Computed values

Calculations on defect zinc-blende Si₃P₄ with DFT-LDA (remark: doubtful: it includes the strain energy of another functional's geometry) yield an E_f of -0.12 eV/atom.
Calculations on ScBr₂I (space group P6₃/mmc) with PET-OMat-S (machine-learned potential) yield an E_f of -1.27 eV/atom.
With r2SCAN meta-GGA, we obtain for PbHfO₃ (space group R3c) an E_f of -2.76 eV/atom.
Calculations on Ba₂CuO₂I (space group R3̄m) with GGA-PBEsol yield an E_f of -2.05 eV/atom.
With GGA-PBEsol, we obtain for Cd4BeTe5 (space group R3m) an E_f of -0.32 eV/atom.
With r2SCAN-L, we obtain for Na₅CuO₄ (space group C2/m) an E_f of -1.27 eV/atom.
With MS0, we obtain for Sc3NiIn2 (space group P4/mmm) (remark: doubtful: it includes the strain energy of another functional's geometry) an E_f of -0.54 eV/atom.
With MS0, we obtain for MgAl₂HfN₄ (space group P2/m) an E_f of -1.39 eV/atom.
Calculations on Sc₂V₂O₇ (space group C2/m) with GGA-PBEsol yield an E_f of -2.98 eV/atom.
With HSE06 hybrid DFT, we obtain for Zn3WN4 (space group I-42m) an E_f of -0.28 eV/atom.
With GGA-PBEsol, we obtain for ordered In₀.₂₅Ga₀.₂₅Al₀.₅Sb (space group Amm2) an E_f of -0.08 eV/atom.
With r2SCAN meta-GGA, we obtain for TaVN (space group P-3m1) an E_f of -0.92 eV/atom.